r²SCAN+rVV10//rev-vdW-DF2 gives the surface reaction CCCHO_ads → CCCO_ads + H_ads on single-crystal Ru(101̄5) (remark: not checked against measurements) a reaction energy with each species adsorbed separately of -0.09 eV.
rev-vdW-DF2 on r²SCAN+rVV10 geometries predicts that one Na atom on free-standing monolayer 1H-MoTe2 with O in place of one Te of the upper face (remark: not checked against measurements; a lower path may be missing) has an activation energy for passing through the sheet from above, starting from the landing site of 4.16 eV and a crossing barrier from the lower face to the upper face, with the landed adatom as initial state of 3.59 eV.